Simulation summary

When Cs2POF5 (I4mm) is calculated with SevenNet-l3i5 (machine-learned potential), the volume is 21 Å³/atom.

When SnPtS$_{3}$Se (Cm) is calculated with rVV10, the lowest optical phonon at the zone centre (negative if imaginary) is 84.72 cm⁻¹.

We ran HSEsol+SOC on SrPt$_{3}$Si$_{2}$ (P6/mmm) (in the unit cell of SrPt$_{3}$Ga$_{2}$) (remark: without LO-TO splitting) and found that its top optical phonon is 317 cm-1.

When ZrSiC$_{2}$ (P3m1) is calculated with PET-OMAD-S (machine-learned potential), the bulk modulus is 157 GPa.

We ran MACE-MPA-0 (machine-learned potential) on HgZn$_{3}$S$_{2}$Te$_{2}$ (P3m1) (remark: without LO-TO splitting) and found that its top optical phonon is 271 cm-1.

We ran LDA on YAgPb$_{2}$S$_{4}$ (P2/m) and found that its shear modulus (Hill average) is 29.75 GPa, its Young's modulus (Hill average) is 78.99 GPa, its Poisson's ratio (Hill average) is 0.328, its longitudinal speed of sound in a polycrystal is 4.093 km/s and its transverse speed of sound in a polycrystal is 2.073 km/s.

When V$_{3}$S$_{5}$Se (P3m1) is calculated with rVV10, the net moment is 0.3 μB/atom.

When Lu3GaC (Pm-3m) is calculated with PBEsol, the lowest optical phonon at the zone centre (negative if imaginary) is 73.90 cm⁻¹.